Calculated properties

* monoclinic Lu(SeO$_3$)F (space group P2$_1$/c, No. 14): r2SCAN+rVV10 magnetic moment 0.00 μB per atom
* rhombohedral NaVO$_3$ (space group R3c, No. 161): r2SCAN+rVV10 magnetic moment 0.00 μB per atom
* tetragonal BaAuTl$_3$ (space group I4mm, No. 107): r2SCAN magnetic moment 0.00 μB per atom
* tetragonal ZnBeI$_4$ (space group I$\bar{4}$, No. 82): r2SCAN+rVV10 magnetic moment 0.00 μB per atom